Calculated properties

- InGaZnO₄ in the amorphous phase, Zn atom (bonded to 5 O; 3.62 Å from the defect) at an O vacancy holding one H (charge +1; as H on metal; the missing O was bonded to 2 In and 1 Zn; nearest metals In at 2.1 Å, In at 2.1 Å, Zn at 2.3 Å, Ga at 2.9 Å and Zn at 3.1 Å): r2SCAN (remark: such values missed their lab check; a learned potential made the glass; the structure isn't a minimum in HSE06) ⁶⁷Zn NMR quadrupolar coupling parameter C_Q -15.1 MHz, EFG asymmetry parameter η 0.42
- a-In–Ga–Zn–O with cation ratio In:Ga:Zn = 1:1:4, Zn atom (bonded to 4 O; 2.89 Å from the defect) at interstitial H (charge -1; as H on metal; nearest metals Ga at 1.6 Å, Zn at 2.6 Å, Zn at 2.9 Å, Zn at 3.0 Å and Zn at 3.0 Å): HSE06 on r²SCAN geometries (remark: such values missed their lab check; a learned potential made the glass; usually not the lowest form at this charge) ⁶⁷Zn NMR quadrupolar coupling parameter C_Q 14.9 MHz
- amorphous In-Ga-Zn oxide (In:Ga:Zn = 5:1:6), Zn atom (bonded to 4 O at 1.91 to 2.10 Å), defect-free, quenched sample 1: r2SCAN (remark: such values missed their lab check; a learned potential made the glass) ⁶⁷Zn NMR quadrupolar coupling parameter C_Q 22.4 MHz, EFG asymmetry parameter η 0.63
- a-In-Zn-O (cation ratio In:Zn = 1:3), Zn atom (bonded to 4 O; 3.93 Å from the defect) at an O vacancy holding one H (charge -1; as H on metal; the missing O was bonded to 1 In and 3 Zn; nearest metals In at 1.4 Å, Zn at 1.8 Å, Zn at 2.1 Å, Zn at 2.7 Å and Zn at 3.3 Å): LAK on r²SCAN geometries (remark: such values missed their lab check; a learned potential made the glass; it may ionize in a larger cell; metals trap two of the electrons, and in HSE06 such forms are almost never as stable as charge +1) ⁶⁷Zn NMR quadrupolar coupling parameter C_Q 16.3 MHz
- a-In–Ga–Zn–O with cation ratio In:Ga:Zn = 1:3:2, Zn atom (bonded to 4 O; 2.79 Å from the defect) at interstitial H (charge -1; as H on metal; nearest metals Ga at 1.6 Å, Ga at 2.5 Å, Zn at 2.8 Å, Zn at 2.9 Å and Zn at 3.4 Å): HSE06 on r²SCAN geometries (remark: such values missed their lab check; a learned potential made the glass; usually not the lowest form at this charge; includes a lasting rearrangement of the glass) ⁶⁷Zn NMR quadrupolar coupling parameter C_Q -14.0 MHz
- amorphous Ga-Zn oxide (Ga:Zn = 1:1), Zn atom (bonded to 3 O; 3.97 Å from the defect) at an O vacancy (charge +2; the missing O was bonded to 1 Ga and 3 Zn; nearest metals Ga at 2.5 Å, Zn at 2.6 Å, Zn at 2.7 Å, Zn at 2.8 Å and Ga at 3.6 Å): HSE06 on r²SCAN geometries (remark: such values missed their lab check; a learned potential made the glass; includes a lasting rearrangement of the glass) ⁶⁷Zn NMR quadrupolar coupling parameter C_Q 54.4 MHz
- a-In–Ga–Zn–O with cation ratio In:Ga:Zn = 1:1:2, Zn atom (bonded to 4 O at 1.83 to 2.21 Å), sample 1, generated by quenching, no defect introduced: r2SCAN (remark: such values missed their lab check; a learned potential made the glass) ⁶⁷Zn NMR quadrupolar coupling parameter C_Q -35.1 MHz, EFG asymmetry parameter η 0.85
- a-In–Ga–Zn–O with cation ratio In:Ga:Zn = 3:1:2, Zn atom (bonded to 4 O; 3.97 Å from the defect) at an O vacancy (charge 0; the missing O was bonded to 3 In and 1 Zn; nearest metals Zn at 1.5 Å, In at 2.0 Å, In at 2.4 Å, In at 2.7 Å and In at 3.4 Å): r2SCAN (remark: such values missed their lab check; a learned potential made the glass; includes a lasting rearrangement of the glass) ⁶⁷Zn NMR quadrupolar coupling parameter C_Q 24.6 MHz, EFG asymmetry parameter η 0.27
- a-In–Ga–Zn–O with cation ratio In:Ga:Zn = 2:1:2, Zn atom (bonded to 4 O; 2.25 Å from the defect) at an O vacancy holding one H (charge -1; as H on metal; the missing O was bonded to 3 In and 1 Ga; nearest metals Ga at 1.6 Å, In at 2.2 Å, In at 2.4 Å, In at 2.5 Å and Ga at 3.4 Å): r2SCAN (remark: such values missed their lab check; a learned potential made the glass; the structure isn't a minimum in HSE06; it may ionize in a larger cell; metals trap two of the electrons, and in HSE06 such forms are almost never as stable as charge +1) ⁶⁷Zn NMR quadrupolar coupling parameter C_Q 29.0 MHz, EFG asymmetry parameter η 0.35
- a-In-Zn-O (cation ratio In:Zn = 1:2), Zn atom (bonded to 4 O at 1.98 to 2.11 Å), sample 2, generated by quenching, no defect introduced: HSE06 on r²SCAN geometries (remark: such values missed their lab check; a learned potential made the glass) ⁶⁷Zn NMR quadrupolar coupling parameter C_Q 26.3 MHz
- a-Ga-Zn-O (cation ratio Ga:Zn = 1:5), Zn atom (bonded to 4 O; 3.77 Å from the defect) (the higher in coupling of 2 such) at an O vacancy (charge 0; the missing O was bonded to 4 Zn; nearest metals Zn at 1.6 Å, Zn at 1.7 Å, Zn at 1.7 Å, Zn at 1.9 Å and Zn at 3.7 Å): LAK on r²SCAN geometries (remark: such values missed their lab check; a learned potential made the glass; the sign means little, as η is near 1) ⁶⁷Zn NMR quadrupolar coupling parameter C_Q 25.1 MHz
- a-In–Ga–Zn–O with cation ratio In:Ga:Zn = 2:1:1, Zn atom (bonded to 4 O; 2.82 Å from the defect) at interstitial H (charge -1; as a hydroxyl; nearest metals Ga at 2.3 Å, Zn at 2.5 Å, In at 2.7 Å, In at 2.8 Å and Zn at 2.8 Å): r2SCAN (remark: such values missed their lab check; a learned potential made the glass; it may ionize in a larger cell; metals trap two of the electrons, and in HSE06 such forms are almost never as stable as charge +1; includes a lasting rearrangement of the glass) ⁶⁷Zn NMR quadrupolar coupling parameter C_Q -14.7 MHz, EFG asymmetry parameter η 0.73